First-principles data

crystal & symmetry & case & theory & remark & result \\
\hline
MnNa$_{2}$O$_{7}$P$_{2}$ & P$\bar{1}$ & Cd$_{\mathrm{Na}}$ (5-fold site), 1 in 8 & r2SCAN+rVV10 & - & net magnetic moment of the simulation cell (spin only) 21 μ_B; maximum spin magnetic moment on a single atom 4.434 μ_B \\
As$_{2}$TiZr(11$\bar{2}$0) surface & P$\bar{3}$m1 & 3.7 Å film & DFT-r2SCAN & doubtful & surface energy 1.0 J m⁻² \\